First-principles data

rhombohedral BiAlO3 (space group R3c), Sb substituting for Bi, 1 in 8 / r2SCAN meta-GGA / a-axis lattice constant 5.375 Å / lattice constant c 13.41 Å / mean dopant-site bond length (CN = 6) 2.369 Å / volume change per atom 0.482 %